Calculated properties

Task: estimate the r²SCAN result for TlZr2AsS2 [R-3m].
Answer: density 5.87 g/cm³, cohesive energy 5.00 eV/atom and states at Fermi level 0.533 per eV per atom

Task: estimate the HSE06 result for Mg₅InAl₉Te₂₀ [I4̄].
Answer: calculated band gap with spin-orbit coupling 2.43 eV

Task: estimate the r²SCAN result for Ni₁₄Pd₂B [I4/mmm] (remark: the magnetic order is undecided).
Answer: largest atomic moment 0.84 μB, magnetisation 0.56 T, size of the spin polarisation at Fermi level 76 % and lead of parallel spins over the best other order 56 meV per magnetic atom

Q: What does r²SCAN give for Hf4TaIr2Cu3Al2Sn3 [C2]?
A: The bulk modulus is 137 GPa.

Task: estimate the r2SCAN+rVV10 result for Rb₂Ga₇Te [R3̄m].
Answer: volume 28.3 Å³/atom

Q: What does r2SCAN+D4 give for HfMo6S14Cl12 [P-3m1]?
A: The energy of formation is -1.06 eV/atom.

Task: estimate the r²SCAN result for CuGa₂AsS₂ [I4̄m2].
Answer: energy of formation -0.59 eV/atom

Task: estimate the r²SCAN result for interstitial H in Sr6AlZr2Ge2TaO18 [I4/m].
Answer: binding energy of one added H atom -2.89 eV, volume that one added H atom takes up 5.8 Å³ and change of the cell's net moment with one H atom added 1 μB

Q: What does r2SCAN+U+rVV10 give for (H3O)PbFe5(HSO4)6(SO4)6 [P1]?
A: The bulk modulus is 28 GPa.

Task: estimate the r²SCAN result for KLa16Au24Al7 [Cm].
Answer: energy of formation -0.82 eV/atom

Task: estimate the HSE06+D3 result for Mg₇Ga₈SiSe₁₂S₈ [P3m1].
Answer: energy of formation -1.04 eV/atom

Q: What does PBEsol give for the (0001) surface of Ba9Pd6O2 [R-3]?
A: The surface energy is 0.47 J/m2.